[r2SCAN+rVV10] Rb6Au2OCl2 in C2/m: quadrupole coupling size (Cl) = 1.03 MHz, highest NQR line (Cl) = 0.518 MHz
[r2SCAN] Y₂Ni₃Ge₂ in C2/m, no. 12: mean Bader charge (Y) = 1.60 e, mean Bader charge (Ni) = -0.56 e, mean Bader charge (Ge) = -0.77 e
[r2SCAN+rVV10] HfZr₂Se₆ in P3̄m1, no. 164: bulk over shear modulus = 1.43, longitudinal sound speed = 3.33 km/s, transverse sound speed = 2.01 km/s, mean sound speed = 2.22 km/s, Debye temperature = 224 K, minimum lattice thermal conductivity = 0.47 W/(m K)
[r2SCAN+U+rVV10] FrKMnBr₄ in P2₁/m, no. 11: sizes of spin moments (with spin-orbit coupling, Mn) = 4.37 μB
[r2SCAN] CuSc₆Se₅ in C2/m, no. 12: interband ε2 (3 eV) = 4.5, interband ε2 (5 eV) = 8.5
[r2SCAN+rVV10] K2UNp2Se6 in C2/m: field gradient Vzz (K) = -1.11 ×10²¹ V/m², field gradient's asymmetry (K) = 0.05, quadrupole coupling size (K) = 1.62 MHz, highest NQR line (K) = 0.810 MHz
[r2SCAN] Y₂BiTeO₈ in Cmmm, no. 65: wavelength (dip in reflectance) = 420 nm, reflectance (dip in reflectance) = 10 %
[r2SCAN] Sr₄PtO₆ in R3̄c, no. 167: electrons per atom (filled shells, Pt 5d) = 7.7, band centre from the valence band top (filled shells, Pt 5d) = -3.68 eV, electrons per atom (filled shells, O 2p) = 5.2, band centre from the valence band top (filled shells, O 2p) = -2.38 eV